Simulation summary

A germanium substitutional on silicon (next to 1 Mo, 5 Si and 4 W) in W<sub>3</sub>MoSi<sub>8</sub> [Cmmm, #65] (12.5% Ge) was studied in DFT (LDA), where its electronic DOS in a window of about ±0.4 eV centered on the Fermi energy equals 0.149 states/eV per atom. Within HSEsol, Hf<sub>3</sub>Nb<sub>2</sub>Mo<sub>3</sub>C<sub>4</sub> [P3m1, #156] is found to have an electronic DOS in a window of about ±0.4 eV centered on the Fermi energy of 0.546 states/eV per atom. A niobium substitutional on platinum (11-fold site) in diplatinum silicide [P31m, #157] (1 in 18) was studied in DFT-r2SCAN, where its electronic DOS in a window of about ±0.4 eV centered on the Fermi energy equals 0.288 states/eV per atom. Within DFT-HSE06, a molybdenum substitutional on aluminum (site 1 of 3) in h-TiAl<sub>2</sub> (1 in 24) is found to have an electronic DOS in a window of about ±0.4 eV centered on the Fermi energy of 0.369 states/eV per atom.